Computed values

r2SCAN meta-GGA run on amorphous gallium-zinc oxide (1:5 Ga:Zn), O atom (bonded to 4 Zn; to 5 Zn without the defect; 3.94 Å from the defect) at interstitial H (charge -1; as a hydroxyl; nearest metals Zn at 2.4 Å, Zn at 2.5 Å, Zn at 2.5 Å, Zn at 2.8 Å and Zn at 3.1 Å) (remark: not checked against measurements; a learned potential made the glass; it may ionize in a larger cell; metals trap two of the electrons, and in HSE06 such forms are almost never as stable as charge +1; without the cell's charged background, about 0.2 eV higher per unit of positive charge; with the core hole its sign may differ) finished: initial-state O 1s binding-energy shift (relative to its element's mean in the defect-free film) = -0.10 eV, initial-state O 1s binding-energy shift (relative to the same atom without the defect) = -0.12 eV
r²SCAN+rVV10 run on clean (111) facet of bixbyite-structured In2O3, F atom (in F5W; bonded to W; F-W 1.88 Å) of reacted WF6 (split into F5W (on In and O) and F (on In)), coverage 0.56 per nm² (remark: other products may be lower) finished: height above the adsorbate-free surface's top heavy atom = 2.9 Å
PBEsol on HSE06 geometries run on cubic diamond (carbon), substitutional Ni atom (NiC), charge 0, spin 1, about C3v symmetry, nucleus: C with 4 C at 1.52 to 1.55 Å, 2.47 Å from the atom with the most spin, mean of 3 alike finished: isotropic ¹³C hyperfine coupling a = -4.51 MHz, axial ¹³C hyperfine coupling b (A∥ = a + 2b) = 0.62 MHz, net spin on the atom (in its Voronoi cell) = 0.000 electrons
DFT (PBEsol) run on SiO2(101) (α-cristobalite, 4.9 single silanols/nm²), band of the O-H stretch of weakly hydrogen-bonded OH bonded to Si (the 3rd highest in wavenumber of 3 such; one mode per cell) at the reacting site after the step Hf-O-H* + TiCl4 → Hf-O-TiCl3* + HCl (earlier: HfCl4 binds at O-H and loses Cl as HCl, then H2O replaces the grafted group's Cl with OH, releasing HCl (three times)), 1.6 nm² cell (remark: such values missed their lab check in r2SCAN+rVV10; the product may have lower forms) finished: harmonic wavenumber = 3365 cm-1